First-principles data

HSE06 ΔSCF on r²SCAN geometries run on zinc-blende CdTe in F-43m, I on Te's site next to a vacancy of Cd, charge -1, atom: Cd with 3 Te at 2.81 to 2.82 Å and 1 I at 2.98 Å, 3.0 Å from the defect (remark: such values missed their lab check, which had only other elements) finished: binding-energy shift of the Cd 3d photoemission peak from its position in the defect-free material = 0.03 eV